DFT results

Task: estimate the HSE06 hybrid DFT result for the (0001) surface plane of TaNb2Co9 (R-3m) (18.5 Å thin film).
Answer: DOS near EF (about ±0.2 eV) 0.244 states/eV per atom, spin polarisation of the electronic states near the Fermi level -2.08 % and max. atomic spin moment ms 1.795 μ_B

Task: estimate the DFT (PBEsol) result for the (010) surface plane of Ag2CrGaF8 (Cmmm) (11.4 Å thin film).
Answer: max. atomic spin moment ms 2.490 μ_B